Computed values

Task: estimate the DFT-PBEsol result for HfZrO4 (Pmmn) (at 1.5 GPa) (remark: doubtful).
Answer: hole effective mass (harmonic mean over directions) 1.211 m₀